Simulation summary

H_i point defect near the interface of a-La2O3 on a-SiO2, in amorphous La2O3, 2.8 Å away from interface 1, relaxed coordination 1 × La + 1 × O in charge state +1 and 4 × La in charge state -1
functional: HSE06
remark: one site in one model; the H stays a proton, with its electrons on the stack's own atoms; this method missed its lab check
Fermi-contact term A_iso for La-139, atom of highest spin density, q = 0: 149.0 MHz